monoclinic Ge<sub>2</sub>SbS<sub>3</sub> in P2<sub>1</sub>/m, No. 11, absolute temperature 300 K
functional: r2SCAN+rVV10
median heat-carrier MFP: 13 nm
median heat-carrier speed: 1.9 km/s
median phonon lifetime (heat-carrying modes): 5.5 ps